Simulation summary

At the HSE06 hybrid DFT level, Cd4SnS4Te (space group R3m) shows a D(E) averaged from about 0.2 eV below to about 0.2 eV above E$_F$ of 0.068 states/eV per atom. According to BEEF-vdW, yttrium hafnium phosphide (Y$_2$HfP$_3$) (space group P-3m1) has a D(E) averaged from about 0.2 eV below to about 0.2 eV above E$_F$ of 0.260 states/eV per atom, a direction-averaged ω$_p$ of 3.985 eV, a ħω_p,ab of 4.375 eV, a bare c-axis plasma frequency ω$_p$,c of 3.060 eV, a mean ρ$_0$ × λ over crystal directions of 22.89 10⁻¹⁶ Ω m² and a (ρλ)_ab of 19.00 10⁻¹⁶ Ω m². According to HISS, VFeSb (space group P63/mmc) (+3% uniaxial strain along [1-100], other dimensions held) has a D(E) averaged from about 0.2 eV below to about 0.2 eV above E$_F$ of 0.355 states/eV per atom. According to r2SCAN meta-GGA, intermetallic LaMg$_6$Al$_2$ (space group P4/mmm) has a D(E) averaged from about 0.2 eV below to about 0.2 eV above E$_F$ of 0.341 states/eV per atom. At the r2SCAN meta-GGA level, intermetallic Na$_2$AgSn (space group F-43m) shows a D(E) averaged from about 0.2 eV below to about 0.2 eV above E$_F$ of 0.392 states/eV per atom and a mean Fermi velocity ⟨v$_F$⟩ of 7.060 10⁵ m/s. At the SCAN level, intermetallic MnGa (space group P2$_1$3) (at 10 gigapascals) shows a D(E) averaged from about 0.2 eV below to about 0.2 eV above E$_F$ of 0.564 states/eV per atom, a spin polarisation in the vicinity of the Fermi level of -63.30 % and a largest local spin magnetic moment μ$_{spin}$ of 3.130 μB. According to DFT (PBEsol), Ta2NbMoP4 (space group Pmm2) has a D(E) averaged from about 0.2 eV below to about 0.2 eV above E$_F$ of 0.357 states/eV per atom, a Voigt–Reuss–Hill shear modulus of 134.7 GPa, a Hill-averaged Young's modulus of 334.4 GPa, a polycrystalline Poisson's ratio ν (Hill average) of 0.242, a v$_L$ (polycrystal) of 6.540 km/s and a transverse elastic wave velocity in the polycrystal of 3.817 km/s. In experiments on unstrained CoSi2 (Fm-3m), the plasma energy is 5.8 eV (optical). According to DFT (PBEsol), CaF2-type cobalt disilicide (+1% isotropic strain within the (111) plane) has a D(E) averaged from about 0.2 eV below to about 0.2 eV above E$_F$ of 0.349 states/eV per atom, a mean Fermi velocity ⟨v$_F$⟩ of 7.364 10⁵ m/s, a direction-averaged ω$_p$ of 6.390 eV, a ħω_p,ab of 6.367 eV, a bare c-axis plasma frequency ω$_p$,c of 6.436 eV and a mean ρ$_0$ × λ over crystal directions of 9.341 10⁻¹⁶ Ω m². According to optPBE-vdW, CrZnAl2 (space group I-4m2) has a D(E) averaged from about 0.2 eV below to about 0.2 eV above E$_F$ of 0.263 states/eV per atom and a mean Fermi velocity ⟨v$_F$⟩ of 1.640 10⁵ m/s. According to OFR2, rhodium copper telluride (RhCuTe$_4$) (space group P2/m) has a D(E) averaged from about 0.2 eV below to about 0.2 eV above E$_F$ of 0.331 states/eV per atom. At the WC level, NbV2N (space group C2/m) shows a D(E) averaged from about 0.2 eV below to about 0.2 eV above E$_F$ of 0.662 states/eV per atom and a mean Fermi velocity ⟨v$_F$⟩ of 3.034 10⁵ m/s. According to LDA (VWN), silver phosphide (Ag$_7$P) (space group Fm-3m) (remark: doubtful) has a D(E) averaged from about 0.2 eV below to about 0.2 eV above E$_F$ of 0.295 states/eV per atom. According to DFT-LDA, vanadium disilicide (space group Fm-3m) has a D(E) averaged from about 0.2 eV below to about 0.2 eV above E$_F$ of 1.140 states/eV per atom and a mean Fermi velocity ⟨v$_F$⟩ of 3.343 10⁵ m/s. According to rMS-RPBEl, Pd2NiIn4 (space group R-3m) has a D(E) averaged from about 0.2 eV below to about 0.2 eV above E$_F$ of 0.504 states/eV per atom. According to r2SCAN meta-GGA, Ge$_4$PbC$_3$ (space group P3m1) (cell parameters taken from Ge$_4$SnC$_3$) (remark: doubtful) has a D(E) averaged from about 0.2 eV below to about 0.2 eV above E$_F$ of 0.217 states/eV per atom. According to r2SCAN meta-GGA, tungsten vanadium nitride (WV$_3$N$_4$) (space group Pmm2) (cell parameters taken from WMo$_3$N$_4$) has a D(E) averaged from about 0.2 eV below to about 0.2 eV above E$_F$ of 0.426 states/eV per atom. According to PBEsol+SOC, SrTaIr2Al (space group I-4m2) (same cell size and shape as SrHfIr2Al) has a D(E) averaged from about 0.2 eV below to about 0.2 eV above E$_F$ of 0.678 states/eV per atom. According to SCAN, intermetallic Pt$_3$Al (space group Fm-3m) has a D(E) averaged from about 0.2 eV below to about 0.2 eV above E$_F$ of 0.566 states/eV per atom and a mean Fermi velocity ⟨v$_F$⟩ of 4.303 10⁵ m/s. According to r2SCAN meta-GGA, intermetallic Ir$_3$Ga (space group Cmmm) has a D(E) averaged from about 0.2 eV below to about 0.2 eV above E$_F$ of 0.662 states/eV per atom, a mean Fermi velocity ⟨v$_F$⟩ of 5.264 10⁵ m/s, a direction-averaged ω$_p$ of 6.825 eV and a mean ρ$_0$ × λ over crystal directions of 7.379 10⁻¹⁶ Ω m². According to DFT-LDA, intermetallic RuIr (space group P3m1) has a D(E) averaged from about 0.2 eV below to about 0.2 eV above E$_F$ of 0.888 states/eV per atom. According to PBEsol+SOC, BaCrNiAs2 (space group I-4m2) (at 16 GPa) has a D(E) averaged from about 0.2 eV below to about 0.2 eV above E$_F$ of 0.517 states/eV per atom, a largest local spin magnetic moment μ$_{spin}$ of 1.897 μB and a largest orbital moment magnitude on any atom of 0.015 μB. At the TM level, Hf$_3$BN$_2$ (space group Immm) (-2.25% isotropic strain within the (001) plane) shows a D(E) averaged from about 0.2 eV below to about 0.2 eV above E$_F$ of 0.246 states/eV per atom, a strain energy of 22.03 meV atom⁻¹ and a mean in-plane normal stress in the tension-positive convention of -13.14 GPa. At the BLYP level, intermetallic TiCuAg (space group I4mm) shows a D(E) averaged from about 0.2 eV below to about 0.2 eV above E$_F$ of 0.621 states/eV per atom, a mean Fermi velocity ⟨v$_F$⟩ of 2.511 10⁵ m/s, a spin polarisation in the vicinity of the Fermi level of 4.89 % and a largest local spin magnetic moment μ$_{spin}$ of 0.329 μB. At the WC level, tantalum selenide (Ta$_2$Se) (space group P4/nmm) shows a D(E) averaged from about 0.2 eV below to about 0.2 eV above E$_F$ of 0.685 states/eV per atom. At the DFT (PBEsol) level, ScZr2MgN (space group P4/mmm) (+2.4% biaxial strain in the (001) plane, other dimensions held) shows a D(E) averaged from about 0.2 eV below to about 0.2 eV above E$_F$ of 0.504 states/eV per atom, a strain energy of 19.70 meV atom⁻¹ and a mean in-plane normal stress in the tension-positive convention of 6.894 GPa. According to HISS+SOC, LaPtGa2Al (space group Imm2) has a D(E) averaged from about 0.2 eV below to about 0.2 eV above E$_F$ of 0.361 states/eV per atom. At the r2SCAN meta-GGA level, barium titanium tantalum oxide (Ba$_2$TiTaO$_6$) (space group P4/mmm) (cell parameters taken from Ba$_2$AlTaO$_6$) shows a D(E) averaged from about 0.2 eV below to about 0.2 eV above E$_F$ of 0.212 states/eV per atom. According to DFT (PBEsol), Cd$_5$SSe$_2$Te$_2$ (space group R3m) has a D(E) averaged from about 0.2 eV below to about 0.2 eV above E$_F$ of 0.219 states/eV per atom, a Voigt–Reuss–Hill shear modulus of 26.10 GPa, a Hill-averaged Young's modulus of 69.20 GPa, a polycrystalline Poisson's ratio ν (Hill average) of 0.326, a v$_L$ (polycrystal) of 3.770 km/s and a transverse elastic wave velocity in the polycrystal of 1.917 km/s. According to HSE06 hybrid DFT, intermetallic MgPd$_2$Ga (space group Cmcm) has a D(E) averaged from about 0.2 eV below to about 0.2 eV above E$_F$ of 0.316 states/eV per atom. According to r2SCAN meta-GGA, AgBSe$_2$ (space group C2/m) has a D(E) averaged from about 0.2 eV below to about 0.2 eV above E$_F$ of 0.297 states/eV per atom. According to r2SCAN meta-GGA, intermetallic HfTi$_3$Zn$_2$ (space group P-3m1) has a D(E) averaged from about 0.2 eV below to about 0.2 eV above E$_F$ of 0.577 states/eV per atom, a spin polarisation in the vicinity of the Fermi level of 0.72 % and a largest local spin magnetic moment μ$_{spin}$ of 1.149 μB. At the r2SCAN meta-GGA level, intermetallic Cu$_3$Al (space group P6$_3$/mmc) shows a D(E) averaged from about 0.2 eV below to about 0.2 eV above E$_F$ of 0.303 states/eV per atom and a total-energy difference E − E_Fm-3m of -14.19 meV atom⁻¹.